cubic FeGaMn₂ by PBEsol+SOC → density of states within about 0.2 eV of the Fermi level 1.429 states/eV per atom, largest spin moment on one atom 2.630 μB, largest orbital moment on one atom, in size 0.063 μB
AgCu₂SbTe₄ (I4̄2m) by DFT-PBEsol → bulk modulus 54 GPa
Ag₂SeTeTl₂ (P6̄m2) by MACE-MPA-0 (machine-learned potential) (remark: without LO-TO splitting) → top optical phonon 158 cm-1
LiScTe₂ (P3̄m1) by DFT-HSE06 → elastic constant C13 15.77 GPa, elastic constant C33 62.47 GPa, elastic constant C44 22.62 GPa, Poisson's ratio (Hill average) 0.221, longitudinal speed of sound in a polycrystal 3.795 km/s, transverse speed of sound in a polycrystal 2.272 km/s
HfNSc (P6̄m2) by rMS-RPBEl → calculated band gap 0.0 eV
AlAuHf (P6̄m2) by optPBE-vdW → energy of formation -0.5 eV/atom
Y2AgC (R-3m) by DFT-HSE06 → density of states within about 0.2 eV of the Fermi level 0.786 states/eV per atom, mean Fermi velocity 3.447 10⁵ m/s
CsSnBr3 (I4/mcm) by PBEsol0 → calculated smallest direct gap 1.514 eV
BrCl₂F₆K₃ (C2/m) by GAM → mean electron mass 1.16 m_e
Cu₂S₃SeSiZn (Cm) by DFT-r2SCAN (remark: without LO-TO splitting) → top optical phonon 489 cm-1
CrFeV₂ (Fm3̄m) by DFT-r2SCAN → lowest optical phonon at the zone centre (negative if imaginary) 259.7 cm⁻¹
Bi₂KNaZn₂ (P4mm) by DFT-HSE06 → energy of formation -0.3 eV/atom